Q: What does r²SCAN give for orthorhombic tin selenide SnSe (Ama2)?
A: The magnetic moment is 0.00 μB/atom.

Task: estimate the r²SCAN+D4 result for hexagonal As2Xe (P63/mmc).
Answer: electron band mass 0.16 m_0